Computed values

Formula, Symmetry, Case, Theory, Remark, Result
MgO, Fm-3m, "Cl interstitial (Cl_i), under the most favourable growth conditions for the dopant, Δμ_Cl = -1.2 eV relative to the elemental phase", r²SCAN with HSE06 band edges, a lower state may be missing; not checked against measurements, formation energy with Fermi level at valence band top (charge 0) 9.53 eV; formation energy with Fermi level at valence band top (charge -1) 13.90 eV
alpha-Ge, -, "Y substitutional (YGe), under the most favourable growth conditions for the dopant, Δμ_Y = -2.07 eV and Δμ_Ge = 0 eV relative to the elemental phases", r²SCAN with HSE06 band edges, an unsure finite-size correction; not checked against measurements, formation energy with Fermi level at valence band top (charge -1) 3.66 eV; formation energy with Fermi level at valence band top (charge -2) 4.79 eV; formation energy with Fermi level in mid gap 3.28 eV
rhombohedral LiNbO3, R3c, "Al on the Li site (AlLi), under the most favourable growth conditions for the dopant, Δμ_Al = -2.98 eV and Δμ_Li = -1.97 eV relative to the elemental phases", r²SCAN with HSE06 band edges + a polaron self-interaction correction, not checked against measurements, formation energy with Fermi level at valence band top (charge +1) -3.10 eV
3C-SiC, F-43m, "Ta interstitial (Ta_i), atoms exchanged with reservoirs of the pure elements", HSE06 hybrid DFT, a lower state may be missing; a hybrid suits this metal reservoir poorly; not checked against measurements, formation energy with Fermi level at valence band top (charge 0) 10.83 eV